Computed values

formula & system & theory & remark & result \\
\hline
HCHO* → CH$_{2}$* + O* on Rh(111) with 2.5 nm⁻² of preadsorbed N,N'-dimethylacetamidinate & 1.57 nm² cell, Me-amd: N,N'-dimethylacetamidinate & rev-vdW-DF2 & this method missed its lab check on clean surfaces' barriers; any barrier to entering the layer is left out & energy of the transition state relative to the gas-phase reactant -0.05 eV \\
reaction Ru(cod)(CO)3* → Ru(CO)3* + cod* on Ru(0001) precovered with 7.5 NH per nm² & 1.59 nm² cell, cod: 1,5-cyclooctadiene & rev-vdW-DF2 & this method missed its lab check on clean surfaces' barriers; the layer has a lower arrangement that the search missed; only an estimate, as no saddle converged & energy of the transition state relative to the gas-phase reactant -0.92 eV; energy of the transition state less that on the clean surface, both relative to the gas 0.99 eV \\
HCOOH(ads) → COOH(ads) + H(ads) on Mo(321) at a (CH$_{3}$)$_{3}$CN precoverage of 3.0 nm⁻² & 1.67 nm² of surface per periodic cell & optB88-vdW//rev-vdW-DF2 & the same calculation in rev-vdW-DF2 missed its lab check on clean surfaces' barriers; the layer has a lower arrangement that the search missed; counts from the reactant's rearranged layer; the search may have missed a lower arrangement of the layer; any barrier to entering the layer is left out & energy of the transition state relative to the gas-phase reactant -1.20 eV \\